First-principles data

compound; symmetry; theory; bulk modulus [GPa]
TaNb6N7; P-6m2; SevenNet-l3i5 (machine-learned potential); 337
Ga2Al4P3Sb3; Pm; r2SCAN+D3(BJ); 70
Cu2InGaO4; Pnnm; GGA-PBE; 132
InGa3AlBP6; P1; GFN1-xTB (tight binding); 79